r2SCAN predicts that ZrOSe [No. 129] has an electrons per atom (filled shells, Zr 4d) of 2.0, a band centre from the valence band top (filled shells, Zr 4d) of -4.07 eV, an electrons per atom (filled shells, O 2p) of 4.9, a band centre from the valence band top (filled shells, O 2p) of -4.96 eV, an electrons per atom (filled shells, Se 4p) of 4.5 and a band centre from the valence band top (filled shells, Se 4p) of -2.85 eV. r2SCAN predicts that Cu₄Ca₂AsP₃ [No. 115] has a unscreened plasma energy of free electrons of 4.67 eV, a least unscreened plasma energy over polarisations of 2.18 eV, a lowest plasmon of 16.13 eV, a sunlight absorbed by an opaque piece of 49 %, a daylight through a 10 nm film of 49 % and a width of hyperbolic range of 0.81 eV. r2SCAN predicts that SnZnCuTi [No. 47] has an elastic constant (C11) of 197 GPa, an elastic constant (C12) of 89.6 GPa, an elastic constant (C13) of 75.5 GPa, an elastic constant (C22) of 204 GPa, an elastic constant (C23) of 76.2 GPa and an elastic constant (C33) of 177 GPa. r2SCAN predicts that Zr₆C₂N [No. 162] has a magnetisation of 0.11 T and a spin polarisation at Fermi level of 36 %. r2SCAN gives MgPdAuZn [Pmmm] an absorption of a small sphere in water (400 to 700 nm) of 29 μm²/μm³ and an absorption of a small sphere in water (700 to 1350 nm) of 2.0 μm²/μm³. r2SCAN predicts that Hg₇K₂ [No. 164] (remark: metallic, and in good metals electrons carry most of the heat) has a bulk over shear modulus of 3.67, a longitudinal sound speed of 1.67 km/s, a transverse sound speed of 0.75 km/s, a mean sound speed of 0.84 km/s, a Debye temperature of 81 K and a minimum lattice thermal conductivity of 0.18 W/(m K). r2SCAN predicts that Mo₃Ta₂ [No. 166] has a states at the Fermi level per eV per atom of its element (Ta 5d) of 0.35 and a states at the Fermi level per eV per atom of its element (Mo 4d) of 0.32. r2SCAN+rVV10 gives C9H9ClO [Fdd2] an electron density of states mass of 6.0 m_e, an effective density of conduction states at 300 K of 3.7e+20 per cm³, a distance to the next conduction band of 0.00 eV, a hole mass of 5.0 m_e, a hole density of states mass of 5.7 m_e and an effective density of valence states at 300 K of 3.4e+20 per cm³. r2SCAN predicts that Hf₅S₈ [No. 166] has a states at the Fermi level per eV per atom of its element (Hf 5d) of 0.61 and a states at the Fermi level per eV per atom of its element (S 3p) of 0.086. r2SCAN gives EuGe2-type SrGe₂ an absorption of a small sphere in water (400 to 700 nm) of 9.0 μm²/μm³ and an absorption of a small sphere in water (700 to 1350 nm) of 2.4 μm²/μm³. r2SCAN predicts that ZnAg₆F₈ [No. 148] has a bulk over shear modulus of 4.93, a longitudinal sound speed of 3.75 km/s, a transverse sound speed of 1.50 km/s, a mean sound speed of 1.70 km/s, a Debye temperature of 211 K and a minimum lattice thermal conductivity of 0.66 W/(m K). r2SCAN predicts that Na3PoF [Pm-3m] has a r2SCAN gap without the coupling of 2.09 eV. r2SCAN predicts that TaZr₃Sc₄N₈ [No. 166] has a wavelength (dip in reflectance) of 470 nm and a reflectance (dip in reflectance) of 5 %. r2SCAN gives Au₄YLa₃ [No. 123] a wavelength (dip in reflectance) of 390 nm and a reflectance (dip in reflectance) of 24 %. r2SCAN predicts that Sr2TiPt4Ga3 [P-4m2] has a sizes of spin moments (with spin-orbit coupling, Ti) of 0.19 μB. r2SCAN+rVV10 predicts that RuTlOCl₄ [No. 12] has a states at Fermi level with spin-orbit coupling of 0.21 per eV per atom.